Crystal & System & Functional & Remark & ¹⁷O a_iso [MHz] & Smallest-magnitude principal component of the oxygen-17 hyperfine interaction [MHz] & ¹⁷O hyperfine coupling Ayy (intermediate-magnitude principal value) [MHz] & Largest-magnitude ¹⁷O A-tensor principal component [MHz] \\
\hline
amorphous phase of InGaZnO4 (3 K/ps quench) & O atom (neighbours Ga at 1.86 Å (which has 4 O), Ga at 1.89 Å (3 O), Zn at 1.96 Å (4 O); 2.89 Å from the defect) at an O vacancy (charge +1; the missing O was bonded to 1 Ga and 2 Zn; nearest metals Ga at 1.8 Å, Zn at 2.1 Å, Zn at 2.1 Å, Zn at 3.2 Å and Zn at 3.5 Å) & DFT-r2SCAN & not checked against measurements; a learned potential made the glass; this form is never the stable one in HSE06 & -68.9 & -59.0 & -59.3 & -88.2 \\